{"formula": "gamma-MoC", "sg": "P-6m2", "xc": "r2SCAN", "current spin polarization P (majority minus minority) [%]": 0.00, "lowest plasma frequency ω_p along any direction [eV]": 3.90, "largest principal plasma frequency [eV]": 4.39, "ρλ product [10⁻¹⁶ Ω m²]": 17.2, "resistivity × electron MFP, best axis [10⁻¹⁶ Ω m²]": 15.9, "ρλ along the worst axis [10⁻¹⁶ Ω m²]": 20.6}
{"formula": "monoclinic Ag2InGaTe2Se2", "sg": "C2, #5", "case": "temperature: 300", "xc": "Boltzmann equation in r2SCAN", "directionally averaged lattice thermal conductivity κ_L at 300 K from the r2SCAN phonon BTE [W m⁻¹ K⁻¹]": 0.69, "smallest principal value of the lattice thermal conductivity tensor at 300 K from the Boltzmann transport equation with r²SCAN [W m⁻¹ K⁻¹]": 0.63, "κ_L,max/κ_L,min at 300 K (r2SCAN, BTE)": 1.21, "mean relative phonon linewidth at 300 K (BTE, r2SCAN) [%]": 6.19, "ratio of coherence conductivity κ_c to total lattice thermal conductivity κ_L at 300 K (BTE with the r2SCAN functional) [%]": 14.75}
{"formula": "cubic Os2TiSn", "sg": "Fm-3m, #225", "case": "temperature: 300", "xc": "Boltzmann equation in PET-MAD, on a structure that the potential relaxed and DFT didn't", "relative coherence contribution to the lattice thermal conductivity at 300 K (BTE, machine-learned potential) [%]": 0.49, "proportion of heat-carrying phonon scattering due to 4-phonon interactions at 300 K (Peierls-Boltzmann equation, machine-learning force field) [%]": 4.8, "MFP below which phonons contribute 50% of κ_lat at 300 K (ML potential, BTE) [nm]": 47.9, "κ_L along a at 300 K (MLIP, BTE) [W m⁻¹ K⁻¹]": 25.90, "lattice thermal conductivity along the b axis at 300 K from the Boltzmann transport equation with a machine-learning potential [W m⁻¹ K⁻¹]": 25.90, "c-axis κ_lat at 300 K from Boltzmann transport with a machine-learned force field [W m⁻¹ K⁻¹]": 25.90}
{"formula": "trigonal Zr2NbBeB5", "sg": "P3m1, #156", "xc": "r2SCAN", "shear modulus μ [GPa]": 228, "E [GPa]": 520}
{"formula": "rhombohedral KAl11O17", "sg": "R3m, #160", "case": "temperature: 300", "xc": "Boltzmann equation in PET-MAD, on a structure that the potential relaxed and DFT didn't", "average κ_L at 300 K (MLIP, BTE) [W m⁻¹ K⁻¹]": 6.48, "BTE-calculated κ_latt in the direction of easiest heat flow at 300 K (ML interatomic potential) [W m⁻¹ K⁻¹]": 8.05, "lowest directional lattice thermal conductivity at 300 K from the Boltzmann transport equation with a machine-learning interatomic potential [W m⁻¹ K⁻¹]": 3.34, "κ_L,max/κ_L,min at 300 K (MLIP, BTE)": 2.41, "isotropic average of κ_l at 300 K in the absence of isotopic disorder (MLFF-based Boltzmann transport calculation) [W m⁻¹ K⁻¹]": 6.49, "mean relative phonon linewidth at 300 K (BTE, machine-learning potential) [%]": 1.32}
{"formula": "La4Mg2P3S2", "sg": "P-3m1", "xc": "r2SCAN+rVV10", "bulk modulus B_0 [GPa]": 80}
{"formula": "TlGa5Te8", "sg": "I-4m2", "xc": "HSE06", "calculated bandgap [eV]": 1.17}
{"formula": "cubic LiMnCoSb", "sg": "F-43m, #216", "xc": "r2SCAN", "formation energy from the elements [eV atom⁻¹]": -0.20}
{"formula": "orthorhombic GeSe", "sg": "Pnma, #62", "case": "spin-unpolarized", "xc": "optB86b-vdW", "cell volume per atom [Å^3/atom]": 24.1}
{"formula": "Tl2GeTa2O4(BO4)(AsO4)", "sg": "P212121", "xc": "r2SCAN", "shear modulus μ [GPa]": 55, "E [GPa]": 143}
{"formula": "triclinic Na2Ni3O7", "sg": "P-1, #2", "xc": "r2SCAN+U+rVV10", "shear modulus μ [GPa]": 43, "E [GPa]": 113}
{"formula": "tetragonal ZnS", "sg": "P42/mnm, #136", "case": "(201) slab", "xc": "r2SCAN", "surface energy γ [J m-2]": 0.51}